Compound & Symmetry & System & Method & Remark & Direct MPE electron capture cross section at 300 K (initial charge 0) [cm²] \\
\hline
4H-silicon carbide & P6$_{3}$mc, hexagonal & vacancy–As complex ($\mathrm{V_{Si}}$–$\mathrm{As_{Si}}$), hk configuration on the Si sublattice, M = 3 μB (q = 0) and 2 μB (q = -1), metastable geometry in the -1 charge state & r2SCAN + one-dimensional multiphonon theory with HSE06 coupling & the same atoms are lower as another defect; the spin is unsure; from an extrapolated curve; other routes probably dominate; such values missed their lab check badly, and real capture can be far faster & 2.6e-20 \\